First-principles data

Calculations on an O vacancy in the near-interface region of the SiO2/4H-SiC stack with polar interfaces, model 3 (interface 2, 4H-SiC (000-1) (C face)/amorphous SiO2, d = 5.2 Å into the SiO2, site bonded to 2 Si atoms) with TASK (remark: one site in one model; one charge is only metastable; the same calculation in HSE06 missed its lab check) yield a +1/0 trap level above the valence band edge of 4H-SiC of -0.13 eV.